Computed values

Formula  Symmetry  System  Functional  Remark  Result
GeHfO3  P21/m  -  r2SCAN  -  mean atomic volume 13.4 Å³ per atom
hexagonal Zr$_{2}$As  P-62m  lattice fixed to that of Ti$_{2}$As  HSE06  doubtful: the average over energy may be far from the value at the Fermi level itself, and can even change the other way  electronic DOS in a window of about ±0.2 eV centered on the Fermi energy 0.360 states/eV per atom